Calculated properties

## monoclinic ordered In0.75Ga0.25Sb in Cm
GGA-PBE results
formation energy from the elements: -0.11 eV/atom

## tetragonal CaCdPF in P4/nmm
DFT-LDA results
formation energy from the elements: -1.87 eV/atom

## orthorhombic Nb2CN in Imma
GGA-PBE results
remark: doubtful: it includes the strain energy of another functional's geometry
formation energy from the elements: -0.85 eV/atom

## rutile-type SiO2
GGA-PBEsol results
remark: doubtful: it includes the strain energy of another functional's geometry
formation energy from the elements: -2.80 eV/atom
experimental value: formation enthalpy -874.4 kJ/mol (stishovite, 298 K)